Simulation summary

At the LC-ωPBE-D3(BJ)/SMD//B3LYP-D4 level, aqueous Si-N bond rupture in the Si(NHSiH3)(OSiH3)(OH)-NHSiH3 cluster model of Si oxynitride with HF and H3O⁺ as co-reactants (associative route in 1 M pre-associated etchant with 3 extra explicit solvent waters) (remark: this method missed its lab check; no saddle was found, so a constrained structure stands in for it) shows a G_rel of the 3rd TS (Si-N bond-breaking step, T = 25 °C, zero at isolated reactants) of -1.4 kJ mol⁻¹.

At the LC-ωPBE-D3(BJ)/SMD//B3LYP-D4 level, the aqueous Ge(OH)3-Cl + HF reaction (Ge-Cl cleavage) (3 additional explicit water molecules, 1 M etchant, associative mechanism) (remark: this method missed its lab check; in ωB97M-V/SMD it lies below a neighboring minimum, so is no barrier from that side) shows a ΔG(TS3, Ge–Cl cleavage + H transfer) vs. separated reactants at 25 °C of 20.1 kJ mol⁻¹.

According to ωB97M-V/SMD//B3LYP-D4, OH⁻-mediated Si–N bond scission in the SiCN model cluster Si(OH)3-NHCH3 in water (3 additional explicit water molecules, 1 M etchant, associative mechanism) (remark: this method missed its lab check; in ωB97M-V/SMD it lies below a neighboring minimum, so is no barrier from that side) has a G_rel of the 3rd TS (H transfer, T = 25 °C, zero at separated reactants) of -1.0 kJ mol⁻¹.

At the ωB97M-V/SMD//B3LYP-D4 level, the aqueous cleavage of the Si-O bond of Si(OH)3-OSiH3 (a cluster model of SiO2) by two HF (3 further explicit waters, etchant at 1 mol/L, its parts already together, associative path) (remark: this method missed its lab check; in ωB97M-V/SMD it lies below a neighboring minimum, so is no barrier from that side) shows a G_rel of the 3rd TS (Si-O bond-breaking step, T = 25 °C, zero at isolated reactants) of 40.0 kJ mol⁻¹.